formula; space group; case; theory; remark; result
Ca2(C2O4)Cl2·2H2O; C2/m; Cl vacancy, in equilibrium with the phases into which the crystal would decompose; r2SCAN with HSE06 band edges; further charges may be stable; formation energy with Fermi level at valence band top (charge +1) -1.28 eV
NbSe2ICl; P-1; -; hybrid DFT (HSE06); -; calculated layer band gap 1.94 eV
Zr3SeCl7; P3m1; -; hybrid DFT (HSE06); -; calculated layer band gap 1.34 eV
iridium(III) sulfide; Pbcn; neutral vacancy on the Ir sublattice, Ir-rich; DFT (r2SCAN); -; unrelaxed formation energy 3.22 eV
BeZnSn2As4; I-4; (101) slab, outermost layer a half-occupied layer of Zn, subsurface As, from the bulk band edges; hybrid DFT (HSE06); -; ionization potential 5.03 eV
TlCdBr3; Pnma; (101) slab, outermost layer Tl, subsurface Br, Tl, Br, Br and Cd; r2SCAN+rVV10; -; surface energy 0.35 J/m²
Nb3VS6; P6_322; -; DFT (r2SCAN); -; volume 17.8 Å³ per atom
fresnoite (Ba2TiSi2O8); -; (100) slab, outermost layer O, subsurface Ba; DFT (r2SCAN); -; surface energy 1.04 J/m²